Calculated properties

Q: What does r2SCAN+rVV10 give for Ca3TeSe2 (space group Immm)?
A: The density is 4.03 g/cm³, the energy above competing phases is 25 meV/atom and the cohesive energy is 4.60 eV/atom.

Task: estimate the r2SCAN+U+rVV10 result for MnIBr3 (space group P2/c).
Answer: largest atomic moment 3.92 μB, magnetisation 0.00 T and lead of parallel spins over the best other order -8 meV per magnetic atom